Simulation summary

According to a study of an altermagnet's splitting in HSE06 (with r2SCAN+U's k-mesh correction), LiMnCl3 (lithium manganese chloride) [P6322, hexagonal] has a HSE06-calculated average altermagnetic (AM) splitting of opposite-spin bands of 0.052 eV.
At the a study of an altermagnet's splitting in HSE06 (with r2SCAN+U's k-mesh correction) level, BaNiO2 (barium nickel oxide) [I-42d, tetragonal] (remark: from a coarse k-mesh) shows a HSE06-calculated average altermagnetic (AM) splitting of opposite-spin bands of 0.051 eV.
At the a test of r2SCAN+U's magnetic order (no splitting calculated) level, manganese tungstate (MnWO4) [I41md, tetragonal] shows a HSE06-calculated average altermagnetic (AM) splitting of opposite-spin bands of 0.000 eV.
At the a study of an altermagnet's splitting in HSE06 (with r2SCAN's k-mesh correction) level, Li2Fe3RuO8 (lithium iron ruthenium oxide) [Cc, monoclinic] (remark: from a coarse k-mesh) shows a HSE06-calculated average altermagnetic (AM) splitting of opposite-spin bands of 0.064 eV.
At the a study of an altermagnet's splitting in HSE06 (with r2SCAN+U+rVV10's k-mesh correction) level, sodium tetrachloroferrate (NaFeCl4) [P212121, orthorhombic] (remark: from a coarse k-mesh) shows a HSE06-calculated average altermagnetic (AM) splitting of opposite-spin bands of 0.009 eV.
According to HSE06, Fe(OH)2F [C2, monoclinic] has a HSE06-calculated average altermagnetic (AM) splitting of opposite-spin bands of 0.071 eV.
At the a test of r2SCAN's magnetic order (no splitting calculated) level, KCuCr2S4 (potassium copper chromium sulfide) [C2, monoclinic] shows a HSE06-calculated average altermagnetic (AM) splitting of opposite-spin bands of 0.000 eV.
According to a test of r2SCAN's magnetic order (no splitting calculated), Cu3Au2O6 (copper gold oxide) [C2, monoclinic] has a HSE06-calculated average altermagnetic (AM) splitting of opposite-spin bands of 0.000 eV.
At the a study of an altermagnet's splitting in HSE06 (with r2SCAN's k-mesh correction) level, CuMnSeI [I212121] (remark: from a coarse k-mesh) shows a HSE06-calculated average altermagnetic (AM) splitting of opposite-spin bands of 0.078 eV.
According to a test of r2SCAN+U's magnetic order (no splitting calculated), Li3Mn2O5 [C2/m] has a HSE06-calculated average altermagnetic (AM) splitting of opposite-spin bands of 0.000 eV.
At the a study of an altermagnet's splitting in HSE06 (with r2SCAN+rVV10's k-mesh correction) level, Rb2TcI6 (rubidium technetium iodide) [P21/c, monoclinic] (remark: from a coarse k-mesh) shows a HSE06-calculated average altermagnetic (AM) splitting of opposite-spin bands of 0.005 eV.
At the a test of r2SCAN+U+rVV10's magnetic order (no splitting calculated) level, LiV2F6 [P42/mnm] shows a HSE06-calculated average altermagnetic (AM) splitting of opposite-spin bands of 0.000 eV.